First-principles data

## CdIn3GeN5 in C222_1, (510) facet
r2SCAN results
surface formation energy: 1.58 J m-2

## Ir4Zn3Ga in Im-3m, (321) facet
r2SCAN results
surface formation energy: 2.22 J m-2